Simulation summary

formula, system, theory, remark, result
Si(100)-(2×1) with one NH2 and one H coadsorbed on each dimer in a non-alternating arrangement along the row, "C atom (in C3H9Si; bonded to 3 H and Si; one of 3 alike) of the adsorbed product of the step N-H* + SiMe3(NMe2) → N-SiMe3* + HNMe2, surface coverage 0.85 nm⁻²", HSE06 ΔSCF on r2SCAN+rVV10 geometries, not checked against measurements; the product may have lower forms, core-level C 1s binding-energy shift (relative to C bonded to 3 H and Si in gaseous SiMe3(NMe2)) -0.93 eV
Ni(PF3)4* on Ni/Si-terminated NiSi(111), -, optB88-vdW//rev-vdW-DF2, the same calculation in rev-vdW-DF2 missed its lab check on binding energies, harmonic free energy of adsorption at 10 Pa (200 °C) 0.64 eV; harmonic free energy of adsorption at 10 Pa (300 °C) 0.91 eV; harmonic free energy of adsorption at 10 Pa (400 °C) 1.18 eV
gas-phase reaction TaEtF4 → TaHF4 + C2H4, -, PBE0-D3(BJ), not checked against measurements; the saddle lies below the separated products, activation enthalpy at 298 K (one step) 147.0 kJ/mol; activation entropy at 298 K and 1 bar (one step) -17 J/(mol K)
"freestanding ZrO2 membrane with (001) faces and 6 cation layers, derived from the tetragonal P42/nmc polymorph", "orientation given for a 3.6 × 3.6 × 5.2 Å bulk cell, each surface carrying 4 adsorbed H2O per 26 Å²", one-shot HSE06 on r2SCAN+rVV10 orbitals and geometries, not checked against measurements; it may have no barrier to the lower form; only metastable, energy relative to the bulk monoclinic (P21/c) phase and free H2O at 0 K -31.2 meV per cation
outward migration of N at the Si-terminated (111) face of C54-phase TiSi2, "axes a < b < c, 1.5 N atoms/nm², from its most stable site up to 2.15 Å deep to that on the surface", BEEF-vdW + harmonic transition-state theory on rescaled rev-vdW-DF2 geometries and vibrations, not checked against measurements; the clean surface is partly reconstructed, log10 of the rate constant in s⁻¹ (200 °C) 8.6; log10 of the rate constant in s⁻¹ (300 °C) 9.4; log10 of the rate constant in s⁻¹ (400 °C) 9.9
Mn-substituted polar orthorhombic Hf0.5Zr0.5O2 with Mn on 3.12% of cation sites and 1.56% of the O sites vacant to compensate it, "0 GPa, Zr16Hf15MnO63 quasirandom supercell, single configuration", r2SCAN, not checked against measurements, mean optical permittivity 4.86
aqueous cleavage of the Si-N bond of SiF3-N(SiH3)2 (a cluster model of silicon nitride) by HO2⁻ (keeping its O-O bond), "3 extra explicit H2O, [etchant] = 1 M, associative pathway", LC-ωPBE-D3(BJ)/SMD//B3LYP-D4, this method missed its lab check, "Gibbs energy of the reactant complex relative to the separated reactants (25 °C) 24.1 kJ/mol; Gibbs energy of the first intermediate relative to the separated reactants (adduct, 25 °C) -57.6 kJ/mol; Gibbs energy of the second transition state relative to the separated reactants (Si-O forms, 25 °C) -24.6 kJ/mol; Gibbs energy of the second intermediate relative to the separated reactants (adduct, 25 °C) -31.8 kJ/mol; Gibbs energy of the third transition state relative to the separated reactants (4 H transfers, 25 °C) -0.1 kJ/mol; Gibbs energy of the third intermediate relative to the separated reactants (adduct, 25 °C) -50.9 kJ/mol"
low-density amorphous structure of InGaZnO4 at 4.75 grams per cubic centimetre, "Zn atom (neighbours O at 1.86, 1.95, 1.99 and 2.15 Å; nearest metal In at 2.77 Å; 4.16 Å from the defect) at an O vacancy holding one H (charge 0; as H on metal; the missing O was bonded to 2 In and 1 Ga; nearest metals Ga at 1.7 Å, In at 1.9 Å, Ga at 3.3 Å, In at 3.4 Å and Zn at 3.7 Å)", LAK on r2SCAN geometries, not checked against measurements; a learned potential made the glass; the isotropic part lacks core polarization; this form is never the stable one in HSE06, isotropic ⁶⁷Zn hyperfine coupling 3.2 MHz; principal ⁶⁷Zn hyperfine value (smallest in size) 2.7 MHz; principal ⁶⁷Zn hyperfine value (middle in size) 3.2 MHz; principal ⁶⁷Zn hyperfine value (largest in size) 3.6 MHz
O-site Cl in amorphous In-Zn mixed oxide ([In]:[Zn] = 2:1), "at an O site originally bonded to Zn at 1.87 Å, In at 2.04 Å, Zn at 2.05 Å, Fermi level at the conduction band minimum, against ½Cl2 and ½O2", r2SCAN, a learned potential made the glass; not checked against measurements; one site in one model, formation energy (charge +1) 0.56 eV
gaseous Ir(Me-amd), "name: (N,N'-dimethylacetamidinato)iridium", binary-encounter-Bethe (BEB) theory on Hartree-Fock orbitals with an ωB97M-V threshold, not checked against measurements; Hartree-Fock's electronic state may differ from DFT's, "electron-impact ionization rate coefficient (Maxwellian electrons, kT = 2 eV) 2.5e-15 m³/s; electron-impact ionization rate coefficient (Maxwellian electrons, kT = 3 eV) 1.1e-14 m³/s; electron-impact ionization rate coefficient (Maxwellian electrons, kT = 5 eV) 4.8e-14 m³/s; electron-impact ionization rate coefficient (Maxwellian electrons, kT = 10 eV) 1.9e-13 m³/s"
RuAl(110) (clean surface), "surface Ru atom (bonded to H, 6 Al and 4 Ru, and to Si of the adsorbate; 0.1 Å above the adsorbate-free surface's top heavy atom; one of 2 alike) beside reacted SiH3(NiPr2) (split into C6H15NSi (on Al and Ru) and 2 × H (on Ru)), surface coverage 1.00 nm⁻²", PBEsol ΔSCF on r2SCAN+rVV10 geometries, "its lab check passed, but had no case like this; other products may be lower", core-level Ru 3d5/2 binding-energy shift (relative to the substrate's own line) 0.24 eV
gas-phase reaction SiH3(NEt2) → SiH4 + EtN=CHMe, -, ωB97M(2)//PBE0-D3(BJ), not checked against measurements, reaction enthalpy at 298 K 111.8 kJ/mol
amorphous HfO2 with 6.7 OH/nm², "reaction C2H5S* + H* → EtSH at a full inhibitor layer of ethanethiol (bound by EtSH + OH* → C2H5S* + H2O; 3.3 per nm²), cell footprint 1.19 nm²", HSE06-D3(BJ)//r2SCAN+rVV10, r2SCAN+rVV10 missed its lab check on layers' densities and losses; one patch of a glass that a learned potential made; the reference surface relaxed to a lower form, activation barrier 0.90 eV; reaction energy (to the adsorbed products) 0.89 eV; reaction energy (to the separated products) 2.50 eV; desorption energy of the gaseous product 1.62 eV
"H2O on Ge(100)-(2×1) where every dimer carries one SH on one atom and one H on the other, the SH always on the same side of the row", "non-dissociative adsorption, θ = 0.78 nm⁻²", r2SCAN+rVV10, -, "shortest hydrogen bond (S-H···O, from the surface's H to the acceptor) 2.01 Å; largest change in O-H bond length on adsorption 0.017 Å"
*WO3 → *WO2 + *O over W(110), -, harmonic transition-state theory on optB88-vdW//rev-vdW-DF2, the same calculation in rev-vdW-DF2 missed its lab check on barriers, "log10 of the forward rate constant in s⁻¹ (200 °C) 6.6; log10 of the forward rate constant in s⁻¹ (300 °C) 7.6; log10 of the forward rate constant in s⁻¹ (400 °C) 8.3; log10 of the backward rate constant in s⁻¹ (300 °C, per site at unit coverages) -0.8; log10 of the reaction probability per collision from the gas (300 °C) 0.0"
amorphous SiO2 layer on beta-Ga2O3(-201), O atom (bonded to 1 Si at 1.66 Å and 2 Ga at 1.97 to 2.29 Å; 1.1 Å into the β-Ga2O3 from the interface) in a stack, HSE06, one small model of the interface, intrinsic-atomic-orbital (IAO) charge of O (ground state) -0.84 e